formula, space group, system, theory, remark, electron effective mass m* [mₑ], lab value
trigonal HfSnSSe3, "P3m1, no. 156", -, r2SCAN, -, 0.39, -
TiSnSi2O8, Pmmn, -, PBE, -, 1.61, -
monoclinic Y6ScGaN8, "C2/m, no. 12", -, r2SCAN+rVV10, -, 0.25, -
rhombohedral InLiH2F2, "R3m, no. 160", -, RPBE, -, 0.54, -
As2Se3, C2/m, -, r2SCAN+rVV10, doubtful, 0.18, As2Se3 (phase not stated): electron mass = 0.36 m_e
Sr2TiN2F2, I4/mmm, at 10 GPa, LDA (VWN), doubtful: the gap is so narrow that the bands may be inverted, 0.10, -
monoclinic Hf2SiN4, "Pm, no. 6", -, revTPSS, doubtful, 0.51, -
Ga2Te2ClI, -, "two-dimensional (2D) nanosheet, under an in-plane biaxial strain of +3%", PW91, -, 0.24, -
cubic disodium tungstate, "Fd-3m, no. 227", uniaxially strained by -1.5% along [111], PBEsol, -, 0.52, -
orthorhombic Pb2TlNbO6, "Amm2, no. 38", -, PBEsol, -, 0.54, -
MgSnS2, -, "two-dimensional (2D) nanosheet, εxx = +4%, other strain components zero, x ∥ shortest lattice vector", PBE, -, 0.31, -
Na2CoSnO4, C2/m, -, r2SCAN+rVV10, -, 0.52, -
rhombohedral Li2NbSbO6, "R3, no. 146", at the lattice parameters of Li2NbBiO6, PW91, doubtful, 0.81, -
monoclinic BST 50/50, "Pm, no. 6", "+1.6% (100) biaxial strain, out-of-plane dimension fixed", vdW-DF-cx, -, 0.70, -
cubic double perovskite barium yttrium niobate, -, -2% equibiaxial strain in (111), PBEsol, -, 0.62, -
orthorhombic HfZr2TiO8, "Cmm2, no. 35", -, mBJ, -, 1.42, -
monoclinic ordered Cd0.25Mg0.75Te, "Cm, no. 8", -, LAK, -, 0.20, -
monoclinic InGaAl2O6, "Cm, no. 8", "+1% (001) biaxial strain, out-of-plane dimension fixed", LDA, -, 0.29, -
orthorhombic Cs2HgS2, "Pbam, no. 55", +2.4% equibiaxial strain in (010), GLLB-SC, -, 0.68, -
orthorhombic ordered Ge0.5Si0.5O2, "Cmmm, no. 65", -1% equibiaxial strain in (001), PBEsol, -, 0.35, -
In2Ga4AlN7, Imm2, -, PBEsol, -, 0.13, -
monoclinic Ga4Al2P3As3, "Cm, no. 8", uniaxially strained by +3% along [010], PBEsol, -, 0.09, -
orthorhombic dilithium metasilicate, "Cmc21, no. 36", "-2.4% (100) biaxial strain, out-of-plane dimension fixed", LDA, -, 0.58, -
tetragonal LiAlSn2As4, "I-4, no. 82", under 3 GPa pressure, PBE, doubtful, 0.09, -
Cs2Tl2BrCl5, I4mm, "-3.6% uniaxial strain along [100], other dimensions held", PBEsol, -, 0.21, -
monoclinic Zn2InAl3O8, "Cm, no. 8", -1.5% equibiaxial strain in (010), PBE, -, 0.29, -
Ba2SnGeS4, -, two-dimensional (2D) nanosheet, LDA, -, 0.29, -
titania-II, -, -, LAK, doubtful, 2.15, "TiO2 (anatase, I41/amd): electron mass = 1 m_e (approximate)"
trigonal AlInGa2O6, "P-3m1, no. 164", "+1% (0001) biaxial strain, out-of-plane dimension fixed", GLLB-SC, -, 0.31, -
alpha-trisilicon tetranitride, "P31c, no. 159", +1% equibiaxial strain in (11-20), LDA, -, 0.72, "Si3N4 (amorphous): electron mass = 0.5 m_e (film, approximate value)"
tetragonal LuYAl2O6, "P4/mmm, no. 123", -, r2SCAN, -, 0.48, -
monoclinic Mg5Zn2O7, "C2/m, no. 12", -, PBE+D3(BJ), doubtful: the cell isn't fully relaxed, 0.30, -